Simulation summary

r²SCAN run on CaMg₂In in #216 finished: CIE L* = 87, a* = -4, CIELAB yellow-blue coordinate b* = -1, CIELAB chroma = 4
r²SCAN run on SrCa2Ga3 in Cmmm finished: CIE L* = 83, a* = 7, CIELAB yellow-blue coordinate b* = 7, CIELAB chroma = 10
r²SCAN run on Ba₂PtAg₂ in #12 finished: CIE L* = 71, a* = 2, CIELAB yellow-blue coordinate b* = 3, CIELAB chroma = 4
r²SCAN run on NiCu₅Al₂ in #123 finished: CIE L* = 84, a* = 3, CIELAB yellow-blue coordinate b* = 20, CIELAB chroma = 20
r²SCAN run on BaSrMg2 in Fm-3m finished: CIE L* = 79, a* = -3, CIELAB yellow-blue coordinate b* = 0.00, CIELAB chroma = 3
r²SCAN run on BaMg₂Au₄Zn in #166 finished: CIE L* = 85, a* = 1, CIELAB yellow-blue coordinate b* = -6, CIELAB chroma = 6
r²SCAN+rVV10 run on niobium disulphide (NbS₂) in #166 finished: CIE L* = 66, a* = 9, CIELAB yellow-blue coordinate b* = 25, CIELAB chroma = 26
r²SCAN run on In in P4132 finished: CIE L* = 96, a* = 0.00, CIELAB yellow-blue coordinate b* = 0.00, CIELAB chroma = 0.00
r²SCAN run on LaPdPtGe₂ in #129 finished: CIE L* = 73, a* = 5, CIELAB yellow-blue coordinate b* = 4, CIELAB chroma = 7
r²SCAN run on Zr₂GaC in #166 finished: CIE L* = 75, a* = 0.00, CIELAB yellow-blue coordinate b* = 0.00, CIELAB chroma = 0.00
r²SCAN run on Heusler Fe₂TiGa finished: CIE L* = 78, a* = 2, CIELAB yellow-blue coordinate b* = 6, CIELAB chroma = 6
r²SCAN run on MgPt₃In₂ in #10 finished: CIE L* = 80, a* = 2, CIELAB yellow-blue coordinate b* = 7, CIELAB chroma = 7
r²SCAN run on La2Co4GaAl in P-3m1 finished: CIE L* = 78, a* = 3, CIELAB yellow-blue coordinate b* = 8, CIELAB chroma = 9
r²SCAN run on Ca₂AuZn in #11 finished: CIE L* = 84, a* = 5, CIELAB yellow-blue coordinate b* = 11, CIELAB chroma = 12
r²SCAN run on ZrVPd₆ in #123 finished: CIE L* = 84, a* = -2, CIELAB yellow-blue coordinate b* = -2, CIELAB chroma = 3
r²SCAN run on Sr2Pt4As2P in I-4m2 finished: CIE L* = 71, a* = 7, CIELAB yellow-blue coordinate b* = 2, CIELAB chroma = 8
r²SCAN run on Sc₃InO in #63 finished: CIE L* = 73, a* = -4, CIELAB yellow-blue coordinate b* = 3, CIELAB chroma = 4
r²SCAN run on TiRhPtCu in #47 finished: CIE L* = 85, a* = -2, CIELAB yellow-blue coordinate b* = -2, CIELAB chroma = 2
r²SCAN run on NbGaAl in #63 finished: CIE L* = 74, a* = 1, CIELAB yellow-blue coordinate b* = 2, CIELAB chroma = 2
r²SCAN run on Ba2Pt5Au5 in Pmmm finished: CIE L* = 79, a* = 0.00, CIELAB yellow-blue coordinate b* = 3, CIELAB chroma = 3
r²SCAN run on Sc₃Zr₂TaN₆ in #12 finished: CIE L* = 89, a* = -11, CIELAB yellow-blue coordinate b* = 68, CIELAB chroma = 69
r²SCAN run on Ca₃PtGe₃ in #12 finished: CIE L* = 70, a* = 0.00, CIELAB yellow-blue coordinate b* = -3, CIELAB chroma = 3
r²SCAN run on Ti3Cu2Ga4 in C2/m finished: CIE L* = 71, a* = 4, CIELAB yellow-blue coordinate b* = 3, CIELAB chroma = 5
r²SCAN run on HfCu2Au2 in R-3m finished: CIE L* = 73, a* = 3, CIELAB yellow-blue coordinate b* = -1, CIELAB chroma = 3
r²SCAN run on LaRh₂Ga₂ in #139 finished: CIE L* = 78, a* = -1, CIELAB yellow-blue coordinate b* = 5, CIELAB chroma = 5
r²SCAN run on CaAg4Al6 in P-6m2 finished: CIE L* = 84, a* = 5, CIELAB yellow-blue coordinate b* = 0.00, CIELAB chroma = 5
r²SCAN run on Zr₃Ir₂AuAl₃ in #189 finished: CIE L* = 80, a* = -4, CIELAB yellow-blue coordinate b* = 5, CIELAB chroma = 6
r²SCAN run on Ho3Ni6Si2 in Im-3m finished: CIE L* = 85, a* = -5, CIELAB yellow-blue coordinate b* = 15, CIELAB chroma = 16
r²SCAN run on Ag₃Zn₈Ga₂ in #166 finished: CIE L* = 90, a* = -1, CIELAB yellow-blue coordinate b* = 1, CIELAB chroma = 1
r²SCAN run on YZr₄Zn₅ in #123 finished: CIE L* = 79, a* = -2, CIELAB yellow-blue coordinate b* = 3, CIELAB chroma = 4
r²SCAN+rVV10 run on Y₆GeSi₂Te₃ in #12 finished: CIE L* = 66, a* = 2, CIELAB yellow-blue coordinate b* = 3, CIELAB chroma = 4
r²SCAN run on CaRh₆Sn₃Si in #187 finished: CIE L* = 77, a* = 1, CIELAB yellow-blue coordinate b* = 2, CIELAB chroma = 2